{"formula": "tetragonal Na6CaLaTe2 (110) surface", "sg": "P4/nmm, No. 129", "xc": "DFT (r2SCAN)", "work function [eV]": 2.81}
{"formula": "orthorhombic NaCu3O2", "sg": "Ibam, No. 72", "xc": "DFT (r2SCAN)", "bulk modulus [GPa]": 87}
{"formula": "rhombohedral HfNbV3Mo", "sg": "R3m, No. 160", "xc": "DFT (r2SCAN)", "energy above competing phases [meV/atom]": 9, "states at Fermi level [per eV per atom]": 1.51}
{"formula": "pyrochlore yttrium pyrogermanate", "xc": "hybrid DFT (HSE06)", "calculated least direct gap [eV]": 5.40, "calculated band gap with spin-orbit coupling [eV]": 5.29, "density [g/cm³]": 5.97, "energy above competing phases [meV/atom]": 11}